[r2SCAN+rVV10] rhombohedral calcium lead iodide (CaPb2I6) in R-3m: electrons per atom (filled shells, Pb 6s) = 2.0, band centre from the valence band top (filled shells, Pb 6s) = -6.84 eV, electrons per atom (filled shells, Pb 6p) = 1.6, electrons per atom (filled shells, I 5p) = 5.4, band centre from the valence band top (filled shells, I 5p) = -1.57 eV